First-principles data

formula  symmetry  system  functional  remark  result
tantalum mononitride  P6̄2m  -  DFT (LDA)  -  density of states within about 0.2 eV of the Fermi level 0.102 states/eV per atom
BeCdSe2  Cm  -0.75% biaxial strain in the (010) plane  DFT (PBEsol)  without LO-TO splitting  highest zone-center phonon 510 cm⁻¹
BeMn₃O₆  R3  -  hybrid DFT (HSE06)  -  lowest optical phonon at the zone centre (negative if imaginary) 173.1 cm⁻¹
LaMg₂  Fd3̄m  in the Mg₂Y lattice  DFT (PBEsol)  doubtful  density of states within about 0.2 eV of the Fermi level 0.866 states/eV per atom
Pt₂SnSrZn  I4̄m2  -  hybrid DFT (HSE06)  doubtful: it includes the strain energy of another functional's geometry  formation energy -0.79 eV per atom
CuTaTiW  F4̄3m  -  SCAN+rVV10  -  density of states within about 0.2 eV of the Fermi level 0.829 states/eV per atom; mean Fermi velocity 3.500 10⁵ m/s
CsSnTlCl6  P312  -  DFT (PBEsol)  without LO-TO splitting  highest zone-center phonon 235 cm⁻¹
delafossite copper(I) aluminate  R3̄m  uniaxially strained by +1% along [0001]  PET-OMat-S (machine-learned potential)  -  energy relative to the unstrained cell 1.560 meV/atom; uniaxial stress, positive in tension 4.852 GPa